crystal	case	theory	result
hydrogen-terminated Si(110) surface	neutral C atom on Si's site, A = 1.25 nm² per surface cell	r2SCAN+rVV10	average distance from the carbon atom in the uppermost atomic layer to the host atoms bonded to it 1.95 Å; mean distance from C in the second atomic layer to its bonded host neighbours 1.98 Å; d_mean of the C–host bonds, C in the 3rd atomic layer 2.00 Å; mean length of the C atom's bonds to the host (in the fourth atomic layer) 2.01 Å; average C–host bond length for C in the sixth atomic layer 2.01 Å
clean Si(001)-(2×1) surface with As as the topmost atomic layer	neutral C atom on Si's site, A = 2.36 nm² per surface cell	r2SCAN+rVV10	mean length of the C atom's bonds to the host (in the ninth atomic layer) 2.01 Å